First-principles data

HSE06 run on ZnIn2GeO6 [R3] finished: volume = 11.2 Å³ per atom
r2SCAN-L run on CaScAu2Ge2 [P-3m1] finished: density of states within about 0.2 eV of the Fermi level = 0.463 states/eV per atom
r2SCAN run on In3BP4 [Imm2], (001) biaxial strain, ε = -1.2% finished: volume = 22.6 Å³ per atom
r2SCAN run on MgGa2HfO6 [R3], +1.5% [0001] uniaxial strain finished: energy relative to the unstrained cell = 1.803 meV/atom, uniaxial stress, positive in tension = 3.601 GPa
PBEsol run on Ca5Sc3 [Cmmm] finished: lowest optical phonon at the zone centre (negative if imaginary) = 15.40 cm⁻¹
rMS-RPBEl run on BaAu4Bi4 [I4/m] (remark: doubtful: it includes the strain energy of another functional's geometry) finished: energy of formation = -0.26 eV per atom
r2SCAN run on Cs2KVBr6 [Fm-3m] finished: energy of formation = -1.81 eV per atom
PBEsol run on Ni5GaAs [P4/mmm] finished: calculated band gap = 0.00 eV